| compound | case | functional | remark | result |
|---|---|---|---|---|
| amorphous In-Ga-Zn oxide (In:Ga:Zn = 2:1:3) | O atom (bonded to 2 In and 2 Zn; 3.88 Å from the defect) at interstitial H (charge -1; as a hydroxyl; nearest metals Ga at 2.3 Å, In at 2.7 Å, Zn at 2.7 Å, In at 2.9 Å and In at 3.0 Å) | r²SCAN | not checked against measurements; a learned potential made the glass; the structure isn't a minimum in HSE06; it may ionize in a larger cell; metals trap two of the electrons, and in HSE06 such forms are almost never as stable as charge +1; without the cell's charged background, about 0.2 eV higher per unit of positive charge; with the core hole its sign may differ | O 1s binding energy shift in the initial-state approximation, relative to the O mean in the pristine film -0.32 eV; change in the atom's initial-state O 1s binding energy on introducing the defect -0.66 eV |
| non-crystalline In–Ga–Zn oxide with [In]:[Ga]:[Zn] = 3:2:1 | O atom (neighbours Ga at 1.88 Å (which has 6 O), Ga at 1.92 Å (5 O), Zn at 1.94 Å (4 O), Zn at 2.37 Å (5 O)), defect-free, melt-quenched sample 6 | r²SCAN | not checked against measurements; a learned potential made the glass | O 1s binding energy shift in the initial-state approximation, relative to the O mean in the pristine film -0.08 eV |
| amorphous In-Ga-Zn oxide (In:Ga:Zn = 5:1:3) | O atom (bonded to 2 Ga and 2 Zn; 2.64 Å from the defect) at interstitial H (charge -1; as H on metal; nearest metals Zn at 1.7 Å, Zn at 1.9 Å, In at 2.3 Å, Ga at 2.4 Å and Zn at 3.1 Å) | r²SCAN | not checked against measurements; a learned potential made the glass; usually not the lowest form at this charge; without the cell's charged background, about 0.2 eV higher per unit of positive charge; with the core hole its sign may differ | O 1s binding energy shift in the initial-state approximation, relative to the O mean in the pristine film 0.36 eV; change in the atom's initial-state O 1s binding energy on introducing the defect -0.04 eV |
| amorphous InZnO_x (In/Zn = 2/1) | O atom (bonded to 3 In and 1 Zn; 3.05 Å from the defect) at interstitial H (charge -1; as a hydroxyl; nearest metals In at 2.4 Å, In at 2.5 Å, In at 2.6 Å, Zn at 2.6 Å and In at 2.9 Å) | r²SCAN | not checked against measurements; a learned potential made the glass; the structure isn't a minimum in HSE06; it may ionize in a larger cell; metals trap two of the electrons, and in HSE06 such forms are almost never as stable as charge +1; includes a lasting rearrangement of the glass; without the cell's charged background, about 0.2 eV higher per unit of positive charge; with the core hole its sign may differ | O 1s binding energy shift in the initial-state approximation, relative to the O mean in the pristine film -0.21 eV; change in the atom's initial-state O 1s binding energy on introducing the defect 0.00 eV |
| amorphous GaZnO_x (Ga/Zn = 5/1) | O atom (bonded to 2 Ga; to 3 Ga without the defect; 3.92 Å from the defect) at an O vacancy holding one H (charge -1; as H on metal; the missing O was bonded to 2 Ga and 2 Zn; nearest metals Zn at 1.6 Å, Ga at 1.8 Å, Ga at 2.1 Å, Zn at 2.2 Å and Ga at 3.2 Å) | r²SCAN | not checked against measurements; a learned potential made the glass; metals trap two of the electrons; without the cell's charged background, about 0.2 eV higher per unit of positive charge; with the core hole its sign may differ | O 1s binding energy shift in the initial-state approximation, relative to the O mean in the pristine film -0.45 eV; change in the atom's initial-state O 1s binding energy on introducing the defect -0.21 eV |
| non-crystalline In–Ga–Zn oxide with [In]:[Ga]:[Zn] = 5:1:6 | O atom (bonded to 3 In and 1 Zn; 2.82 Å from the defect) at an O vacancy holding two H (charge 0; as two H on metals; the missing O was bonded to 4 Zn; nearest metals Zn at 1.9 Å, Zn at 1.9 Å, Zn at 1.9 Å, Zn at 2.2 Å and Ga at 3.5 Å) | r²SCAN | not checked against measurements; a learned potential made the glass; with the core hole its sign may differ | O 1s binding energy shift in the initial-state approximation, relative to the O mean in the pristine film -0.10 eV; change in the atom's initial-state O 1s binding energy on introducing the defect -0.29 eV |
| low-density a-InGaZnO4 (ρ = 5.53 g/cm³) | O atom (bonded to 1 In and 2 Ga; 3.21 Å from the defect) at interstitial H (charge +1; as a hydroxyl; nearest metals In at 2.7 Å, In at 2.8 Å, In at 3.0 Å, Ga at 3.2 Å and Ga at 3.3 Å) | r²SCAN | not checked against measurements; a learned potential made the glass; includes a lasting rearrangement of the glass; without the cell's charged background, about 0.2 eV higher per unit of positive charge; with the core hole its sign may differ | O 1s binding energy shift in the initial-state approximation, relative to the O mean in the pristine film 0.10 eV; change in the atom's initial-state O 1s binding energy on introducing the defect -0.24 eV |
| In2O3 (amorphous) | O atom (bonded to 4 In; 2.99 Å from the defect) at an O vacancy (charge +2; the missing O was bonded to 4 In; nearest metals In at 2.1 Å, In at 2.3 Å, In at 2.6 Å, In at 2.7 Å and In at 3.3 Å) | r²SCAN | not checked against measurements; a learned potential made the glass; without the cell's charged background, about 0.2 eV higher per unit of positive charge; with the core hole its sign may differ | O 1s binding energy shift in the initial-state approximation, relative to the O mean in the pristine film 0.23 eV; change in the atom's initial-state O 1s binding energy on introducing the defect 0.14 eV |
| amorphous In-Zn oxide (In:Zn = 1:3) | O atom (bonded to 1 In and 3 Zn; 2.73 Å from the defect) at an O vacancy holding one H (charge -1; as H on metal; the missing O was bonded to 1 In and 3 Zn; nearest metals Zn at 1.9 Å, Zn at 2.0 Å, Zn at 2.1 Å, In at 2.2 Å and Zn at 3.1 Å) | r²SCAN | not checked against measurements; a learned potential made the glass; it may ionize in a larger cell; metals trap two of the electrons, and in HSE06 such forms are almost never as stable as charge +1; without the cell's charged background, about 0.2 eV higher per unit of positive charge; with the core hole its sign may differ | O 1s binding energy shift in the initial-state approximation, relative to the O mean in the pristine film 0.15 eV; change in the atom's initial-state O 1s binding energy on introducing the defect -0.08 eV |
| amorphous In-Ga-Zn oxide (In:Ga:Zn = 2:1:1) | O atom (bonded to 4 In; to 3 In without the defect; 3.00 Å from the defect) at an O vacancy holding one H (charge +1; as H on metal; the missing O was bonded to 3 In; nearest metals In at 1.9 Å, In at 2.1 Å, In at 2.3 Å, In at 3.1 Å and Ga at 3.3 Å) | r²SCAN | not checked against measurements; a learned potential made the glass; without the cell's charged background, about 0.2 eV higher per unit of positive charge; with the core hole its sign may differ | O 1s binding energy shift in the initial-state approximation, relative to the O mean in the pristine film 0.45 eV; change in the atom's initial-state O 1s binding energy on introducing the defect 0.37 eV |
| amorphous In-Ga-Zn oxide (In:Ga:Zn = 1:1:4) | O atom (bonded to 1 In, 1 Ga and 2 Zn; 3.04 Å from the defect) at interstitial H (charge +1; as a hydroxyl; nearest metals Zn at 2.3 Å, Ga at 2.4 Å, Zn at 2.5 Å, Ga at 2.6 Å and Zn at 3.1 Å) | r²SCAN | not checked against measurements; a learned potential made the glass; includes a lasting rearrangement of the glass; without the cell's charged background, about 0.2 eV higher per unit of positive charge; with the core hole its sign may differ | O 1s binding energy shift in the initial-state approximation, relative to the O mean in the pristine film 0.05 eV; change in the atom's initial-state O 1s binding energy on introducing the defect 0.12 eV |
| amorphous InZnO_x (In/Zn = 1/2) | O atom (neighbours In at 2.05 Å (which has 4 O), In at 2.15 Å (5 O), In at 2.27 Å (5 O); 2.35 Å from the defect) at an O vacancy (charge +2; the missing O was bonded to 2 In and 2 Zn; nearest metals Zn at 2.2 Å, In at 2.5 Å, Zn at 2.6 Å, In at 2.6 Å and Zn at 3.3 Å) | r²SCAN | not checked against measurements; a learned potential made the glass; without the cell's charged background, about 0.2 eV higher per unit of positive charge; with the core hole its sign may differ | O 1s binding energy shift in the initial-state approximation, relative to the O mean in the pristine film 0.19 eV; change in the atom's initial-state O 1s binding energy on introducing the defect 0.66 eV |
| amorphous In-Ga oxide (In:Ga = 1:5) | O atom (bonded to 3 Ga; to 1 In and 3 Ga without the defect; 2.58 Å from the defect) at interstitial H (charge -1; as a hydroxyl; nearest metals Ga at 2.3 Å, Ga at 2.6 Å, In at 2.7 Å, Ga at 2.8 Å and Ga at 3.1 Å) | r²SCAN | not checked against measurements; a learned potential made the glass; metals trap two of the electrons, and in HSE06 such forms are almost never as stable as charge +1; without the cell's charged background, about 0.2 eV higher per unit of positive charge; with the core hole its sign may differ | O 1s binding energy shift in the initial-state approximation, relative to the O mean in the pristine film -0.20 eV; change in the atom's initial-state O 1s binding energy on introducing the defect -0.73 eV |
| non-crystalline In–Ga–Zn oxide with [In]:[Ga]:[Zn] = 2:3:1 | O atom (bonded to 3 In and 1 Zn; 2.61 Å from the defect) at an O vacancy holding one H (charge +1; as H on metal; the missing O was bonded to 3 In and 1 Ga; nearest metals In at 2.3 Å, In at 2.4 Å, Ga at 2.4 Å, In at 2.5 Å and Ga at 2.8 Å) | r²SCAN | not checked against measurements; a learned potential made the glass; without the cell's charged background, about 0.2 eV higher per unit of positive charge; with the core hole its sign may differ | O 1s binding energy shift in the initial-state approximation, relative to the O mean in the pristine film 0.45 eV; change in the atom's initial-state O 1s binding energy on introducing the defect 0.23 eV |
| amorphous In-Ga-Zn oxide (In:Ga:Zn = 1:2:1) | O atom (bonded to 1 In, 2 Ga and 1 Zn; 2.98 Å from the defect) at interstitial H (charge -1; as H on metal; nearest metals Ga at 1.5 Å, Zn at 2.3 Å, Ga at 3.1 Å, Ga at 3.2 Å and Ga at 3.2 Å) | r²SCAN | not checked against measurements; a learned potential made the glass; usually not the lowest form at this charge; without the cell's charged background, about 0.2 eV higher per unit of positive charge; with the core hole its sign may differ | O 1s binding energy shift in the initial-state approximation, relative to the O mean in the pristine film -0.31 eV; change in the atom's initial-state O 1s binding energy on introducing the defect -0.13 eV |
| amorphous InZnO_x (In/Zn = 5/1) | O atom (bonded to 2 In and 1 Zn; 2.73 Å from the defect) at interstitial H (charge +1; as a hydroxyl; nearest metals Zn at 2.5 Å, In at 2.6 Å, In at 2.6 Å, In at 3.0 Å and Zn at 3.2 Å) | r²SCAN | not checked against measurements; a learned potential made the glass; without the cell's charged background, about 0.2 eV higher per unit of positive charge; with the core hole its sign may differ | O 1s binding energy shift in the initial-state approximation, relative to the O mean in the pristine film -0.48 eV; change in the atom's initial-state O 1s binding energy on introducing the defect 0.18 eV |
| amorphous GaZnO_x (Ga/Zn = 1/1) | O atom (bonded to 2 Ga and 1 Zn; 3.70 Å from the defect) at an O vacancy holding two H (charge 0; as two H on metals; the missing O was bonded to 2 Ga and 1 Zn; nearest metals Ga at 1.7 Å, Ga at 2.0 Å, Zn at 2.4 Å, Zn at 3.0 Å and Zn at 3.3 Å) | r²SCAN | not checked against measurements; a learned potential made the glass; with the core hole its sign may differ | O 1s binding energy shift in the initial-state approximation, relative to the O mean in the pristine film 0.13 eV; change in the atom's initial-state O 1s binding energy on introducing the defect -0.16 eV |
| amorphous InZnO_x (In/Zn = 1/1) | O atom (bonded to 3 In and 1 Zn; to 2 In and 1 Zn without the defect; 3.22 Å from the defect) at interstitial H (charge -1; as H on metal; nearest metals Zn at 1.7 Å, Zn at 1.8 Å, Zn at 2.8 Å, Zn at 3.1 Å and In at 3.5 Å) | r²SCAN | not checked against measurements; a learned potential made the glass; usually not the lowest form at this charge; without the cell's charged background, about 0.2 eV higher per unit of positive charge; with the core hole its sign may differ | O 1s binding energy shift in the initial-state approximation, relative to the O mean in the pristine film 0.26 eV; change in the atom's initial-state O 1s binding energy on introducing the defect 0.19 eV |
| amorphous Ga-Zn oxide (Ga:Zn = 2:1) | O atom (bonded to 3 Ga; 3.45 Å from the defect) at an O vacancy holding one H (charge -1; as H on metal; the missing O was bonded to 2 Ga and 1 Zn; nearest metals Ga at 1.6 Å, Zn at 1.8 Å, Ga at 3.1 Å, Zn at 3.4 Å and Ga at 3.5 Å) | r²SCAN | not checked against measurements; a learned potential made the glass; metals trap two of the electrons; without the cell's charged background, about 0.2 eV higher per unit of positive charge; with the core hole its sign may differ | O 1s binding energy shift in the initial-state approximation, relative to the O mean in the pristine film 0.29 eV; change in the atom's initial-state O 1s binding energy on introducing the defect -0.12 eV |
| amorphous In-Ga oxide (In:Ga = 3:1) | O atom (bonded to 3 In and 1 Ga; 2.75 Å from the defect) at interstitial H (charge +1; as a hydroxyl; nearest metals In at 2.6 Å, Ga at 2.6 Å, Ga at 2.7 Å, In at 2.9 Å and In at 2.9 Å) | r²SCAN | not checked against measurements; a learned potential made the glass; without the cell's charged background, about 0.2 eV higher per unit of positive charge; with the core hole its sign may differ | O 1s binding energy shift in the initial-state approximation, relative to the O mean in the pristine film -0.47 eV; change in the atom's initial-state O 1s binding energy on introducing the defect 0.08 eV |
| amorphous InGaO_x (In/Ga = 2/1) | O atom (bonded to 3 In and 1 Ga; 3.21 Å from the defect) at an O vacancy (charge 0; the missing O was bonded to 2 In and 2 Ga; nearest metals In at 1.7 Å, Ga at 1.7 Å, In at 2.1 Å, Ga at 2.9 Å and Ga at 3.6 Å) | r²SCAN | not checked against measurements; a learned potential made the glass; includes a lasting rearrangement of the glass; with the core hole its sign may differ | O 1s binding energy shift in the initial-state approximation, relative to the O mean in the pristine film 0.01 eV; change in the atom's initial-state O 1s binding energy on introducing the defect -0.17 eV |
| amorphous GaZnO_x (Ga/Zn = 1/2) | O atom (bonded to 1 Ga and 2 Zn; 3.09 Å from the defect) at an O vacancy (charge 0; the missing O was bonded to 1 Ga and 3 Zn; nearest metals Ga at 1.4 Å, Zn at 1.6 Å, Zn at 2.2 Å, Zn at 2.3 Å and Zn at 3.2 Å) | r²SCAN | not checked against measurements; a learned potential made the glass; with the core hole its sign may differ | O 1s binding energy shift in the initial-state approximation, relative to the O mean in the pristine film -0.87 eV; change in the atom's initial-state O 1s binding energy on introducing the defect -0.10 eV |
| amorphous InGaO_x (In/Ga = 1/1) | O atom (bonded to 3 In; 3.90 Å from the defect) at interstitial H (charge -1; as H on metal; nearest metals In at 1.8 Å, In at 2.1 Å, In at 3.1 Å, Ga at 3.3 Å and Ga at 3.3 Å) | r²SCAN | not checked against measurements; a learned potential made the glass; usually not the lowest form at this charge; includes a lasting rearrangement of the glass; without the cell's charged background, about 0.2 eV higher per unit of positive charge; with the core hole its sign may differ | O 1s binding energy shift in the initial-state approximation, relative to the O mean in the pristine film -0.50 eV; change in the atom's initial-state O 1s binding energy on introducing the defect -0.11 eV |
| non-crystalline In–Ga–Zn oxide with [In]:[Ga]:[Zn] = 1:3:2 | O atom (neighbours Ga at 1.85 Å (which has 4 O), Ga at 1.90 Å (4 O), Zn at 1.92 Å (4 O); 2.28 Å from the defect) at an O vacancy (charge 0; the missing O was bonded to 1 In, 1 Ga and 2 Zn; nearest metals In at 1.5 Å, Zn at 1.8 Å, Ga at 2.0 Å, Zn at 2.5 Å and Ga at 3.6 Å) | r²SCAN | not checked against measurements; a learned potential made the glass; with the core hole its sign may differ | O 1s binding energy shift in the initial-state approximation, relative to the O mean in the pristine film 0.21 eV; change in the atom's initial-state O 1s binding energy on introducing the defect 0.65 eV |